First-principles data

| Compound | Case | Method | Se(center)–C(ligand) distance [Å] | Angle subtended at Se by two C atoms [deg] |
|---|---|---|---|---|
| gaseous Se(tBu)2 | name: bis(tert-butyl)selenium | ωB97X-D3(BJ) | 1.975 | 109 |